Calculated properties

formula  symmetry  system  functional  density [g/cm³]  mean distance to the nearest neighbour [Å]  lattice constant a [Å]  mean distance from In to its 12 nearest neighbours [Å]  mean distance from Cd to its 12 nearest neighbours [Å]
Zr6CdIn  Pm-3  1/1 SL  r²SCAN  7.213  2.888  5.628  3.149  3.144